Calculated properties

Formula; Space group; Method; Mass per unit volume [g/cc]; Energy above the lowest-energy combination of other phases [meV atom⁻¹]; Energy of cohesion [eV per atom]; experiment
bismuth sodium titanate; P4mm; r²SCAN+rVV10; 6.06; 57; 5.72; Na0.5Bi0.5TiO3 (alloy, rhombohedral perovskite, R3c): density 6.01 g/cm³ (ceramic, X-ray density, powder XRD Rietveld)